{"compound": "hydroxylated α-Al2O3(0001) surface with 15.3 bridging OH groups per nm²", "system": "C atom (in C3H8AlO2; bonded to 3 H and C; one of 2 alike) of the adsorbed product of the step O-AlMe(OiPr)* + H2O → O-Al(OH)(OiPr)* + CH4 (earlier: AlMe2(OiPr) monomer binds at O-H and loses Me as CH4), coverage 0.73 per nm²", "method": "PBEsol ΔSCF on r2SCAN+rVV10 geometries", "remark": "not checked against measurements; the product may have lower forms", "C 1s ΔBE relative to C bound to 3 H and C in gas-phase DMAI [eV]": -1.30}
{"compound": "0.5 ML O(3-fold hollow)/Mo(110)-(2×1)", "system": "C atom (bonded to H and 2 C; one of 5 alike) of intact adsorbed aniline, coverage 0.89 per nm²", "method": "RPBE ΔSCF on r2SCAN+rVV10 geometries", "remark": "not checked against measurements", "work-function-corrected C 1s binding-energy shift (φ of the adsorbate-free surface added) relative to C bonded to H and 2 C in the free aniline molecule, with bonds of 1.39 and 1.39 Å to heavy atoms [eV]": -0.67}